1. α-Sr2VO4 [I4/mmm]: HSE06 net spin moment 0.14 μ_B/atom
2. cubic ZrRuCoAl [F-43m], on the lattice of ZrRuCoGa: LDA net spin moment 0.00 μ_B/atom
3. monoclinic Rb$_{2}$PuO$_{2}$Cl$_{4}$ [C2/m], +1.6% biaxial strain in the (001) plane: mBEEF net spin moment 0.22 μ_B/atom
4. NbNiPt [Pma2]: PBEsol+SOC net spin moment 0.09 μ_B/atom
5. monoclinic VHf$_{2}$SeS$_{5}$ [Cm], at 2 GPa: PBEsol net spin moment 0.12 μ_B/atom
6. orthorhombic triiron boride [Pnma], +2% biaxial strain in the (010) plane, other dimensions held: r²SCAN net spin moment 1.85 μ_B/atom
7. hexagonal Mn$_{2}$Cu$_{3}$Ge [P6$_{3}$/mmc]: r²SCAN (remark: not the ground state) net spin moment 1.40 μ_B/atom
8. tetragonal PtNi$_{4}$ [I4/mmm], spins alternating (110) planes: v2-sregTM net spin moment 0.00 μ_B/atom
9. MnRuBr6 [C2/m], on the lattice of CuRuBr6: HSE06 net spin moment 0.87 μ_B/atom
10. CdMnTe2 [Cm]: r²SCAN net spin moment 0.00 μ_B/atom
11. monoclinic FeTaNbO$_{6}$ [Cm], spins 120° spiral: PBEsol+U net spin moment 0.00 μ_B/atom
12. Fe2Se3O12 [P21/c]: HSE06 (remark: not the ground state) net spin moment 0.59 μ_B/atom